[learned potential, on a structure that it relaxed and DFT didn't] (001)-oriented tetragonal Co4La3Ge2Si2 surface (I4/mmm): machine-learning force field (MLFF) adsorption energy ΔE_ads of N at a geometry relaxed only with the MLFF = -1.29 eV
[learned potential, on a structure that it relaxed and DFT didn't] SmOsIrP2 (P4/nmm), (001) surface: machine-learning force field (MLFF) adsorption energy ΔE_ads of N at a geometry relaxed only with the MLFF = -0.33 eV, machine-learning force field (MLFF) adsorption energy ΔE_ads of O at a geometry relaxed only with the MLFF = -1.38 eV, ΔE_N* − ΔE_O* (ML potential, geometry relaxed by the same potential and not by DFT) = 1.05 eV
[learned potential, on a structure that it relaxed and DFT didn't] tetragonal Rh5AuZn4 intermetallic (P4/mmm), (001) facet: machine-learning force field (MLFF) adsorption energy ΔE_ads of N at a geometry relaxed only with the MLFF = -0.13 eV, machine-learning force field (MLFF) adsorption energy ΔE_ads of O at a geometry relaxed only with the MLFF = 1.20 eV, ΔE_N* − ΔE_O* (ML potential, geometry relaxed by the same potential and not by DFT) = -1.33 eV
[learned potential, on a structure that it relaxed and DFT didn't] (0001)-oriented SnSc2C MAX phase surface: machine-learning force field (MLFF) adsorption energy ΔE_ads of N at a geometry relaxed only with the MLFF = -2.16 eV
[learned potential, on a structure that it relaxed and DFT didn't] W4MoC5 (C2), (11-2) surface: machine-learning force field (MLFF) adsorption energy ΔE_ads of N at a geometry relaxed only with the MLFF = -1.19 eV